A neutral cadmium vacancy (V_Cd) in rhombohedral CdZnSn₂O₆ (R3) (pure-element reservoirs, 40-atom supercell) was studied in DFT (PBEsol), where its formation energy E_f equals 5.67 eV. Within DFT-LDA, a neutral scandium vacancy (V_Sc) (site 1 of 2) in monoclinic Sc₂AlN₃ (P2₁/m) (pure-element reservoirs, 24-atom supercell) (remark: doubtful) is found to have a formation energy E_f of 9.75 eV. Within WC, a neutral oxygen vacancy (V_O) in tetragonal ordered Hf₀.₅Zr₀.₅O₂ (I4₁/a) (pure-element reservoirs, 24-atom supercell) (remark: doubtful: it includes the strain energy of another functional's geometry) is found to have a formation energy E_f of 6.06 eV. Within DFT (PBEsol), a neutral gallium antisite on the aluminum site (Ga_Al) in trigonal InGaAlAs₃ (P3m1) (pure-element reservoirs, 24-atom supercell) is found to have a formation energy E_f of 0.26 eV. A neutral Ta vacancy in Li2TaNbO6 (R3) (40-atom cell, from the pure elements) was studied in SevenNet-l3i5 (machine-learned potential), where its formation energy E_f equals 17.23 eV. A neutral oxygen interstitial defect (Oᵢ) in rhombohedral ordered Hf₀.₆Zr₀.₄N (R3̄m) (pure-element reservoirs, 40-atom supercell) was studied in DFT (PBEsol), where its formation energy E_f equals -0.16 eV. Within DFT (PBEsol), a neutral germanium vacancy (V_Ge) (site 4 of 7) in trigonal Ge₇Si₅ (P3m1) (Ge-rich limit, 48-atom supercell) (remark: doubtful) is found to have a formation energy E_f of 2.19 eV. Within DFT (PBE), a neutral silicon antisite on the niobium site (Si_Nb) in trigonal Be₂YNbSi₂ (P3̄m1) (+2% biaxial strain in the (0001) plane of the ordered structure, 24-atom supercell, referenced to the pure elements) (remark: doubtful: it includes the strain energy of another functional's geometry) is found to have a formation energy E_f of 3.30 eV.